Calculated properties

According to DFT-r2SCAN, VMoN (P4/nmm) has a c-axis resistivity–mean free path product of 16.80 10⁻¹⁶ Ω m².
According to SOGGA, hexagonal Al3Pt2Y (P6/mmm) has a c-axis resistivity–mean free path product of 13.93 10⁻¹⁶ Ω m².